the gas-phase ion-pair formation e⁻ + GaH(NMe2) → GaH⁺ + NMe2⁻ + e⁻
functional: PBE0-D3(BJ)//ωB97X-D3(BJ)
remark: not checked against measurements
0 K thermochemical limit for the reaction: 9.59 eV

free pair of neutral niobium and xenon atoms, lowest electronic state found, relative to the separate atoms
functional: scalar-relativistic r2SCAN
remark: not checked against measurements
energy relative to the separated atoms at R = 2.4 Å: 0.941 eV
energy relative to the separated atoms at R = 2.6 Å: 0.220 eV
energy relative to the separated atoms at R = 2.8 Å: -0.051 eV
energy relative to the separated atoms at R = 3 Å: -0.127 eV

indium gallium zinc oxide [P2/m], H interstitial adjacent to a native O interstitial (Hᵢ–Oᵢ), with its cations ordered, in its lowest form at each charge
functional: DD-r2SCAN
remark: not checked against measurements
trap level Et − Ev (−1/+1): 2.47 eV
shift per unit pressure of the (+1/-1) defect level measured from the valence band edge, ET − EV: -8 meV/GPa
linear pressure coefficient of E_CBM − ε(+1/-1): 31 meV/GPa

reaction W((CH3)3CN)2(N(CH3)2)2(g) + 5 SiH2I2(g) → WSi2(s) + 2 CH3C(CH2)CH3(g) + 2 CH3NCH2(g) + 3 SiI2(g) + 2 H2(g) + 2 NH3(g) + 4 HI(g)
functional: optB88-vdW//rev-vdW-DF2
remark: this method missed its lab check, putting depositions too far uphill
ΔE_rxn (electronic): 8.48 eV
reaction free energy ΔG(T = 200 °C, pi = 1 bar for each gas): 1.80 eV
reaction free energy ΔG(T = 300 °C, pi = 1 bar for each gas): 0.52 eV
reaction free energy ΔG(T = 400 °C, pi = 1 bar for each gas): -0.76 eV

CH₃CH(CH₃)C(CH₃)CH₃ adsorbed on Ru/Si-terminated CsCl-type RuSi(110)
functional: RPBE//rev-vdW-DF2
remark: the same calculation in rev-vdW-DF2 missed its lab check
formation energy relative to CH₄(g) and H₂(g): 5.70 eV

first transition state in the aqueous oxidation of the In-As bond of In(OH)2(H2O)-AsH2 (a cluster model of InAs) by H2O2, 3 further explicit waters, etchant at 1 mol/L, multistep oxidation; at this point: As-O forms, O-O breaks and 2 H transfers
functional: ωB97M-V/SMD//B3LYP-D4
remark: probably too high, as this functional overestimates saddles with a long O-O bond
Wiberg bond order between the central In and the leaving As: 0.86
IAO partial charge of the central In: 1.36 e
IAO partial charge of the leaving arsenic atom: 0.05 e

Mo(110) surface with a 1/2 ML (2×1) oxygen overlayer in threefold sites, N atom (bonded to 2 C and Zr, and to Mo of the surface; one of 3 alike) of intact adsorbed ZrCp(NMe2)3, coverage 0.89 per nm²
functional: PBEsol ΔSCF on r2SCAN+rVV10 geometries
remark: not checked against measurements; at best metastable, as a reacted form is lower
N 1s core-level shift with respect to N bound to 2 C and Zr in gaseous ZrCp(NMe2)3 after adding the adsorbate-free surface's work function: 0.20 eV

tetragonal (P42/nmc) phase of HfO₂ doped with Cd on 3.12% of cation sites, with 1.56% of the O sites vacant for charge compensation, stress-free, one quasi-random Hf31CdO63 cell
functional: DFT-r2SCAN
remark: not checked against measurements; the tetragonal cell is distorted, and is tetragonal only on average; the atoms moved further after the cell was relaxed, which leaves some stress
shortest cell edge in the pseudocubic setting: 5.074 Å
middle pseudocubic lattice parameter: 5.074 Å
longest edge of the pseudocubic cell: 5.199 Å

gallium and tantalum co-doped tetragonal-phase Hf₀.₅Zr₀.₅O₂ (P42/nmc), at 3.12% and 3.12% of cation sites, respectively, stress-free, one quasi-random Hf15Zr15GaTaO64 cell
functional: DFT (LDA)
remark: not checked against measurements
shortest cell edge in the pseudocubic setting: 5.009 Å
middle pseudocubic lattice parameter: 5.012 Å
longest edge of the pseudocubic cell: 5.108 Å

gaseous HfCpMe3, name: (cyclopentadienyl)trimethylhafnium
functional: B2GP-PLYP-D3(BJ)//ωB97X-D3(BJ)
remark: not checked against measurements
ionization energy without geometry relaxation: 8.86 eV
adiabatic IP: 8.30 eV

zinc-blende ZnS(110), with one H2S for each top Zn, a third of them split into SH and H, reaction S-H* + HfCl4 → S-HfCl3* + HCl (first ligand exchange), 1.22 nm² cell
functional: transition-state theory on r2SCAN+rVV10
remark: this method missed its lab check on barriers; the products lie above the transition state
log10 of the reaction rate per free site in s⁻¹ from the gas at 1 Torr and 200 °C: 3.8
log10 of the reaction rate per free site in s⁻¹ from the gas at 1 Torr and 300 °C: 3.4
log10 of the reaction rate per free site in s⁻¹ from the gas at 1 Torr and 400 °C: 3.1
log10(k/s⁻¹) from the adsorbed state at 100 °C: 3.2
log10(k/s⁻¹) from the adsorbed state at 200 °C: 5.3
log10(k/s⁻¹) from the adsorbed state at 300 °C: 6.6

gas-phase reaction GaCl2(NMe2) → GaHCl2 + MeN=CH2
functional: r2SCAN-D4//PBE0-D3(BJ)
remark: not checked against measurements
enthalpy of activation, ΔH‡, at T = 298 K for one step: 170.1 kJ/mol

a-Ta₂O₅ surface at a coverage of 4.7 OH/nm², band of the Ta-O stretch of OH bonded to Ta (the higher in wavenumber of 2 such; 3 modes per cell), 1.3 nm² cell
functional: rev-vdW-DF2
remark: such values missed their lab check in r2SCAN+rVV10; one small patch, and a learned potential made the glass
intensity-weighted band centre (harmonic): 685 1/cm

a-In–Ga–Zn–O with cation ratio In:Ga:Zn = 2:1:1, In atom (with a share of the trapped electrons; neighbours O at 2.09, 2.26 and 2.32 Å; nearest metal Zn at 2.60 Å; 3.84 Å from the defect) at interstitial H (charge -1; as a hydroxyl; nearest metals Ga at 2.4 Å, Zn at 2.5 Å, In at 2.6 Å, Zn at 2.7 Å and Ga at 3.1 Å)
functional: DFT-r2SCAN
remark: not checked against measurements; a learned potential made the glass; metals trap two of the electrons, and in HSE06 such forms are almost never as stable as charge +1; includes a lasting rearrangement of the glass; without the cell's charged background, about 0.2 eV higher per unit of positive charge; with the core hole its sign may differ
In 1s BE shift (initial state only) vs. mean In BE of the defect-free film: 0.48 eV
initial-state contribution to the In 1s binding energy shift, referenced to the same atom with no defect present: 0.35 eV

a-In–Ga–Zn–O with cation ratio In:Ga:Zn = 10:1:1, O atom (bonded to 3 In; 3.29 Å from the defect) at an O vacancy (charge +2; the missing O was bonded to 4 In; nearest metals In at 2.1 Å, In at 2.3 Å, In at 2.7 Å, In at 2.9 Å and In at 3.2 Å)
functional: DFT-r2SCAN
remark: not checked against measurements; a learned potential made the glass; without the cell's charged background, about 0.2 eV higher per unit of positive charge; with the core hole its sign may differ
O 1s BE shift (initial state only) vs. mean O BE of the defect-free film: -0.15 eV
initial-state contribution to the O 1s binding energy shift, referenced to the same atom with no defect present: -0.05 eV

copper [Fm3̄m], cleavage along a (111) plane doped with Ga at Cu sites, 4.52 Ga per nm² or 1 per 4 primitive cells of the plane, neutral cell, cut between atomic planes 2.06 Å apart, with Ga on the relaxed surface after cleaving
functional: DFT-r2SCAN
vacuum work function (of the face with Ga): 4.8 eV

(111)-stacked superlattice of perovskite-structured SrTiO₃ and SrHfO₃, 1 and 1 cation planes in turn, stress-free, space group P21/c, pseudocubic axes a ≤ b ≤ c, single domain at 0 K and fixed strain
functional: r2SCAN+rVV10 with PBEsol's Born charges and ε∞
remark: this method missed its lab check; omits the quantum motion that keeps real SrTiO3 non-polar
smallest principal value of the zero-frequency dielectric tensor: 46.2
intermediate principal static dielectric constant: 52.7
maximum principal static relative permittivity: 59.2

clean TiN(100) surface, reaction Mo(NtBu)2(NMe2)2 → Mo(NtBu)2(NMe2)* + NMe2* (Mo(NtBu)2(NMe2)2 = bis(tert-butylimido)bis(dimethylamido)molybdenum) at a full inhibitor layer of acetic acid (bound by AcOH → C2H3O2* + ½ H2; 5.6 per nm²), 1.78 nm² cell, gas at 10 Pa
functional: transition-state theory on optB88-vdW//r2SCAN+rVV10
remark: not checked against measurements; a higher saddle may lie on the way; a surface atom is drawn up, over an unknown barrier; from a constrained structure, not a true saddle; its electronic state is in doubt; the inhibitors move aside, over an unknown barrier; the product can fall back, so it assumes a further step that takes 1 s; with estimated vibrations
log10(r_net / s⁻¹) per site at 150 °C, competing reactions neglected: -49.1
log10(r_net / s⁻¹) per site at 250 °C, competing reactions neglected: -43.4
log10(r_net / s⁻¹) per site at 350 °C, competing reactions neglected: -39.4

WO₂F₂(ads) on W(110)
functional: rev-vdW-DF2
nearest-neighbor distance from adsorbate W to surface W: 2.60 Å
minimum adsorbate–surface O–W distance: 2.12 Å
W–F bond distance in the adsorbate: 1.88 Å
W–O bond distance in the adsorbate: 2.08 Å

substitutional Cu on the Si sublattice at the Σ5 (310)/[001] STGB in fluorite CoSi₂, substituting for Si 1.2 Å from the boundary plane, one solute atom per 0.89 nm²
functional: DFT-r2SCAN
remark: not checked against measurements
energy of the segregated solute minus that of the solute on a substitutional site in bulk CoSi₂: -0.84 eV

free pair of neutral fluorine and thallium atoms, lowest electronic state found, relative to the separate atoms
functional: scalar-relativistic r2SCAN
remark: not checked against measurements
energy relative to the separated atoms at R = 0.6 Å: 628.8 eV
energy relative to the separated atoms at R = 0.7 Å: 366.1 eV
energy relative to the separated atoms at R = 0.8 Å: 221.1 eV

Cu substituting for Al at the Σ5 (310)[001] symmetric tilt grain boundary in L12 Al3Sc, substituting on the most compressed Al site, one solute atom per 1.06 nm²
functional: DFT-r2SCAN
remark: not checked against measurements
energy of the segregated solute minus that of the solute on a substitutional site in bulk Al₃Sc: -0.35 eV

tetragonal (P42/nmc) ZrO2 with Fe on 18.8% of the cation sites and compensating vacancies on 4.69% of the O sites, stress-free, one quasi-random Zr26Fe6O61 cell
functional: DFT-PBEsol
remark: not checked against measurements; the tetragonal cell is distorted, and is tetragonal only on average
average high-frequency dielectric constant ε∞: 5.99

P-segregated Mo(110)/TiN(001) coincidence interface, one solute atom per 0.84 nm², matched at 12:10 surface cells, rotated by 26.2°, TiN strained by -1.9% and -4.1%
functional: DFT-r2SCAN
remark: not checked against measurements; an idealized interface, with no sites tried inside the TiN; the fracture surfaces are metastable
surface segregation energy, substitutional solute in bulk Mo to the TiN fracture surface, negative if bound: 0.04 eV

aqueous conversion of [Sr(C2O4)(H2O)6] (square antiprismatic, singlet, ligand bound by 2 carboxyl O) to [Sr(C2O4)(H2O)7] (square antiprismatic, singlet, ligand bound by 1 carboxyl O), balanced by liquid water; ligand, in any protonation state: oxalate
functional: PBE0-D3(BJ)/SMD//B3LYP-D4 with no outer waters
remark: not checked against measurements
standard Gibbs energy difference (products − reactants) at 25 °C: 12.9 kJ/mol

Al–Br bond scission in AlBr* to give Al* and Br* on Al-terminated Al₃Ta(110)
functional: rev-vdW-DF2
remark: the saddle is mainly another motion than the bond's breaking
Al-Br bond length in the transition state (breaking bond): 2.42 Å
magnitude of the imaginary frequency at the transition state in the rigid-slab approximation: 26 1/cm
q_Bader(ads) at the TS: -0.31 e
ΔE_ZPE‡ for the forward reaction: -0.02 eV

Si3Ge (P-4m2) with In on 12.5% of the Ge sites (1.5×10²¹ cm⁻³), ordered alloy, periodic array of neutral dopants, at the undoped r2SCAN lattice, no spin-orbit coupling
functional: HSE06 on r2SCAN geometries
remark: not checked against measurements; the mass is rough, as the band is strongly mixed
band velocity at the Fermi surface normalized to the undoped band's (corrected for the dopant array's band folding): 1

surface step CH₃* + O* → CH₂* + OH* on the (211) face of iridium
functional: r2SCAN+rVV10//rev-vdW-DF2
remark: the same calculation in rev-vdW-DF2 missed its lab check
Ea relative to separately adsorbed reactants: 1.57 eV

gaseous MoBr3⁻, quintet, anion of: molybdenum tribromide
functional: ωB97X-D3(BJ)
harmonic wave number ν̃ of vibration 1 of 6 in order of increasing energy: 22 1/cm
harmonic wave number ν̃ of vibration 2 of 6 in order of increasing energy: 54 1/cm
harmonic wave number ν̃ of vibration 3 of 6 in order of increasing energy: 69 1/cm
harmonic wave number ν̃ of vibration 4 of 6 in order of increasing energy: 188 1/cm
harmonic wave number ν̃ of vibration 5 of 6 in order of increasing energy: 263 1/cm
harmonic wave number ν̃ of vibration 6 of 6 in order of increasing energy: 267 1/cm

Ge on B's site beside an adatom of H in free-standing monolayer h-BN
functional: rev-vdW-DF2
remark: depends on the cell's size; not checked against measurements
formation energy when neutral (from diamond-structure Ge, H2 gas and α-B): 3.55 eV

gaseous AlMeCl⁻, singlet, anion of: chloro(methyl)aluminium
functional: ωB97X-D3(BJ)
zero-point energy EZP: 0.957 eV
lowest harmonic vibrational wavenumber: 102 1/cm
largest harmonic wavenumber: 3080 1/cm

Si(111), with one H on each top Si atom
functional: r2SCAN+rVV10
remark: a thin slab's edges, which may be those of its other face
VBM energy with respect to the vacuum level: -4.92 eV
absolute CBM position (vacuum level at 0): -3.63 eV